Task: estimate the HSE06 result for Zr substituting for La in LaYBi in I4/mmm (1 in 10).
Answer: density of states within about 0.4 eV of the Fermi level 0.768 states/eV per atom

Q: What does PBEsol give for a neutral Nb antisite on the Co site in Heusler AlCo₂Nb in Fm3̄m (32-site supercell) (remark: doubtful)?
A: The spin polarisation near the Fermi level is 10.24 %.